Calculated properties

Within rev-vdW-DF2//r²SCAN+rVV10, the reaction OH(surface) + 1/2 Br2(g) → Br(surface) + 1/2 O2(g) + 1/2 H2(g) on (0001) surface of β-Si3N4 bearing 6.0 OH and 6.0 NH per nm², after 6.0 OH per nm² were replaced by Br (simulation cell with a 1.50 nm² cross-section parallel to the surface) (remark: not checked against measurements; the starting surface has a lower form) is found to have a mean reaction energy between zero coverage and this coverage of 2.28 eV.

gaseous AlMe3 (name: trimethylaluminium (TMA)) was studied in binary-encounter-Bethe (BEB) theory on G0W0 levels//ωB97X-D3(BJ) (remark: not checked against measurements), where its k_ion (Maxwellian electrons, kBT = 2 eV) equals 3.2e-16 m³/s, its k_ion (Maxwellian electrons, kBT = 3 eV) equals 2.8e-15 m³/s, its k_ion (Maxwellian electrons, kBT = 5 eV) equals 1.9e-14 m³/s and its k_ion (Maxwellian electrons, kBT = 10 eV) equals 9.7e-14 m³/s.

Within rev-vdW-DF2, an ordered monolayer of the phosphonic acid C12H27O3P (R-PO(OH)2 → RPO3H* + ½ H2, R = dodecyl) on bare WC(0001), ending in W (2-molecule cell, 3.9 molecules/nm²) (remark: this kind of calculation missed its lab check; such tilts were far too large) is found to have an average tail tilt angle from the surface normal of 45.5 degrees.

The arsenic-silicon pair (As_Ge–Si_Ge) in diamond-cubic Ge (Fd-3m) (at the measured lattice, charge +1, C3v symmetry, local vibrational mode: the highest of 2, 2-fold degenerate) was studied in RPBE, where its harmonic wavenumber for a supercell of 64 lattice sites with single-k-point sampling equals 389 cm^-1.